## bond-breaking step that turns adsorbed Ti(NH₂)Cl into adsorbed Ti(NH₂) plus chlorine adatom on N/Ti-terminated TiN(100)
rev-vdW-DF2 results
r(Ti···Cl) of the scissile bond in the transition structure: 3.85 Å
absolute value of the transition-state imaginary frequency, frozen slab: 61 cm⁻¹
net Bader charge of the adsorbate at the transition state: -0.32 e
ΔZPE‡ (forward): -0.02 eV